At the r²SCAN level, the (131) facet of ErNiSi₃ (space group #65) shows an adsorption energy of whole CH4 in r2SCAN of -0.22 eV.

At the r2SCAN+U level, rutile CrO2 (space group P42/mnm) shows a density of 4.90 g/cm³ and a states at Fermi level of 0.138 per eV per atom. In experiments on it, the density is 4.89 g/cm³ (rutile, X-ray density).